First-principles data

Compound; System; Method; Remark; Y 3d binding energy shift with respect to the corresponding site in the pristine bulk [eV]; Y 3d core-level shift with respect to the site-averaged pristine bulk value [eV]; Y 3d initial-state CLS vs. the equivalent site in defect-free bulk [eV]; Screening contribution to the Y 3d binding-energy shift with respect to the corresponding site in the pristine crystal [eV]
cubic Y2O3; N_O, charge -1, atom: Y with 1 N at 2.23 Å and 5 O at 2.26 to 2.38 Å, 2.2 Å from the defect; r²SCAN ΔSCF; such values missed their lab check, which had only other elements; -0.90; -0.93; -0.70; -0.20